Calculated properties

Compound & System & Theory & Shortest adsorbate–surface B–Pd distance [Å] \\
\hline
BCl3 adsorbed on bare Pd(111) & coverage 0.95 per nm², intact & vdW-DF2 & 2.15 \\